First-principles data

Calculations on Cd₂Na₂CTe in Pmm2 with PBEsol yield an average volume per atom of 24.4 Å³/atom.

Calculations on RuV₃O₈ (ruthenium vanadium oxide) in Cmmm with PBEsol yield a crystal density of 5.452 g/cm³, a mean nearest-neighbor separation of 1.899 Å, a unit-cell parameter a of 6.472 Å, a unit-cell edge length b of 6.526 Å, a length of lattice vector c of 5.508 Å and an average Ru-site bond length (6 nearest neighbors) of 1.972 Å.

Calculations on Zn₂InCrO₅ (zinc indium chromium oxide) in P6₃/mmc with PBE+U yield a unit-cell parameter a of 3.355 Å and a length of lattice vector c of 22.83 Å.

Calculations on demicheleite-(I) (bismuth sulfoiodide) in Pnma with r2SCAN+D3(BJ) yield an electron band mass of 0.36 m₀.

Calculations on BaCa₂Ti₃O₉ (barium calcium titanium oxide) in Cmmm with PBEsol yield an electron band mass of 0.54 m₀.

Calculations on B2 FeCo with PBEsol yield a formation energy from the elements of -0.03 eV/atom.

With MACE-MPA-0 (machine-learned potential), we obtain for beryllium selenate in I4̄ a bulk modulus of 34 GPa.

With r²SCAN, we obtain for Y₃Sc₄AlN₈ (yttrium scandium aluminum nitride) in Pm a calculated band-gap energy of 0.66 eV.

Calculations on LaYAl2O6 in R32 (+2.4% biaxial strain in the (0001) plane) with PET-OMat-S (machine-learned potential) yield an average volume per atom of 11.2 Å³/atom.

With LDA, we obtain for SnGeS4 in P-3m1 a calculated minimum direct band gap of 0.941 eV.

With MACE-MPA-0 (machine-learned potential), we obtain for MoSiC₂ in P6₃mc an average volume per atom of 11.6 Å³/atom.

Calculations on Zn₂CdSeTe₂ in P3m1 with PBEsol yield an elastic constant C44 of 17.06 GPa, a Poisson's ratio (Voigt–Reuss–Hill average) of 0.324, a v_L (polycrystal) of 3.643 km/s, a transverse acoustic velocity v_T in polycrystalline form of 1.861 km/s and a Debye temperature derived from elastic moduli of 204.3 K.